Simulation summary

We ran DFT (r2SCAN) on Ga3AlAs4 (P-4m2) and found that its Hill shear modulus is 47.01 GPa, its isotropic Young's modulus in the Voigt–Reuss–Hill (VRH) scheme is 116.2 GPa, its ν$_{H}$ is 0.236, its empirical-model Hv is 7.098 GPa and its polycrystalline P-wave velocity is 5.281 km s⁻¹.
We ran DFT (PBEsol) on Li$_{2}$BiNbO$_{6}$ (R$\bar{3}$) (P = 6 GPa) and found that its calculated lowest direct bandgap is 1.745 eV.
We ran MACE-MPA-0 (machine-learned potential) on ordered KTa$_{0.5}$Nb$_{0.5}$S$_{3}$ (Pmm2) and found that its wavenumber of the lowest-lying optical phonon at the Brillouin zone centre (negative if imaginary) is 21.86 cm-1.
We ran DFT (PBE) on La2YLuO6 (P3m1) (+1% uniaxial strain along [0001], other dimensions held) and found that its calculated lowest direct bandgap is 4.219 eV.
When kesterite-type Cu$_{2}$ZnSnS$_{4}$ is calculated with hybrid DFT (HSE06), the calculated lowest direct bandgap is 1.137 eV.
When ordered AlP$_{0.4}$As$_{0.6}$ (R3m) is calculated with GW (G0W0@PBE), the calculated lowest direct bandgap is 3.015 eV.
We ran mBJ on CaPbSn2O6 (Pmm2) and found that its average electron effective mass is 0.32 m_e.
We ran DFT (PBE) on CuBiTe$_{2}$ (R3m) and found that its average DOS within approximately ±0.2 eV of the Fermi level is 0.300 states/eV per atom.
We ran SCAN on PbSrHfSnO$_{6}$ (Pmmm) (P = 3 GPa) (remark: doubtful) and found that its harmonic average of the effective mass of holes over crystal directions is 1.527 m_e.
When TaNb$_{3}$CrN$_{5}$ (R3m) (P = 4 GPa) is calculated with DFT (r2SCAN), the net spin moment is 0.20 μB/atom.
When LuAgS$_{2}$ (I4$_{1}$/amd) (ε$_{biax}$ = -0.8% in the (100) plane) is calculated with PET-OMat-S (machine-learned potential), the energy relative to the unstrained structure is 0.947 meV/atom and the average in-plane stress (tensile positive) is -0.890 GPa.
We ran DFT (PBE) on Ge5C (P-62m) (+2% biaxial strain in the (0001) plane) and found that its (0001) out-of-plane strain is -0.292 %.
We ran DFT (PBEsol) on HfV$_{2}$N$_{3}$ (I4/mmm) and found that its E$_{f}$ is -1.41 eV/atom.
We ran DFT (PBEsol) on a nanosheet of ScInSe$_{2}$Te (remark: without LO-TO splitting) and found that its highest phonon wavenumber at q = 0 (without LO–TO splitting) is 266 cm-1.
When CoAgSi$_{2}$As$_{2}$ (R3m) is calculated with DFT (PBEsol), the volume is 16.5 Å³ per atom.
We ran DFT (PBEsol) on a nanosheet of MoO$_{3}$ (biaxially strained in plane by +1%) and found that its conduction band minimum below the vacuum level is 6.72 eV.
When Ti$_{3}$Co$_{3}$Ge$_{2}$Si (P$\bar{6}$) is calculated with DFT (PBEsol), the cell length a is 6.034 Å, the unit-cell parameter c is 3.724 Å, the mass per unit volume is 6.982 g/cm³ and the nearest-neighbor distance averaged over all atoms is 2.397 Å.
When ordered In$_{0.125}$Ga$_{0.125}$Al$_{0.75}$N (Pm) (uniaxial strain ∥ [010]: +1.2%) is calculated with DFT (PBEsol), the volume is 11.2 Å³ per atom.
We ran r2SCAN+rVV10 on ordered Hf$_{0.5}$Zr$_{0.5}$C (P4/mmm) and found that its E$_{f}$ is -1.13 eV/atom.
When ordered Sb$_{2}$SeS$_{0.5}$Te$_{1.5}$ (Cm) is calculated with PET-MAD-S 1.6 (machine-learned potential), the volume is 31.1 Å³ per atom.
When Mn2AlAs3 (P-6m2) (at 9 GPa) is calculated with DFT (r2SCAN), the calculated band gap is 0.00 eV.
When Sc$_{6}$InN$_{7}$ (R$\bar{3}$m) (+4.5% (0001) biaxial strain, out-of-plane dimension fixed) is calculated with DFT (PBEsol), the nearest-neighbor distance averaged over all atoms is 2.310 Å, the shortest Sc–neighbor distance in the first coordination shell is 2.285 Å and the longest Sc–neighbour distance in the first coordination sphere is 2.318 Å.
We ran DFT (PBEsol) on BaSrHfTiO6 (Pmmm) (+1.5% uniaxial strain along [001], other dimensions held) (remark: doubtful: the result may have an error that comes from the set-up or the analysis) and found that its average electron effective mass is 0.66 m_e.
When ordered Rb$_{1.5}$K$_{1.5}$AgO (Pmmm) is calculated with PBE+D4, the E$_{f}$ is -0.48 eV/atom.
We ran DFT (PBEsol) on CdHgZnSe$_{3}$ (Imm2) and found that its cell length a is 4.193 Å, its cell parameter along the b axis is 4.199 Å, its unit-cell parameter c is 18.00 Å, its mass per unit volume is 6.447 g/cm³ and its nearest-neighbor distance averaged over all atoms is 2.551 Å.
We ran GW (G0W0@PBE) on B3 AlSb (ε$_{biax}$ = +3% in the (111) plane) and found that its calculated band gap is 1.13 eV. In the lab, unstrained AlSb (F-43m) shows a band gap of 1.6 eV (300 K).
When PbAl2HfO6 (Imm2) is calculated with RPBE (remark: doubtful: it includes the strain energy of another functional's geometry), the E$_{f}$ is -2.46 eV/atom.
When Na$_{10}$EuCd$_{12}$ (I$\bar{4}$3m) is calculated with PBE+U, the volume is 31.2 Å³ per atom.
When ordered Zr$_{0.5}$Ti$_{0.5}$Si$_{2}$ (Amm2) (ε$_{biax}$ = -3.6% in the (100) plane) is calculated with DFT-LDA, the longest Si–neighbour distance in the first coordination sphere is 3.029 Å and the (100) out-of-plane strain is 2.181 %.
We ran DFT (PBEsol) on Mo$_{3}$InTe$_{3}$ (P6$_{3}$/m) and found that its cell length a is 9.320 Å, its unit-cell parameter c is 4.563 Å, its mass per unit volume is 7.600 g/cm³, its nearest-neighbor distance averaged over all atoms is 2.826 Å, its shortest Te–neighbor distance in the first coordination shell is 2.800 Å and its longest Te–neighbour distance in the first coordination sphere is 2.855 Å. In experiments on Mo3InTe3 (P63/m), a = 9.342 Å.
We ran r2SCAN+rVV10 on CoCuNiSn (F$\bar{4}$3m) and found that its calculated band gap is 0.00 eV.
We ran DFT (PBE) on SrAg$_{4}$Bi$_{2}$ (R$\bar{3}$m) and found that its cell length a is 4.887 Å, its unit-cell parameter c is 25.64 Å, its mass per unit volume is 8.803 g/cm³ and its nearest-neighbor distance averaged over all atoms is 3.009 Å.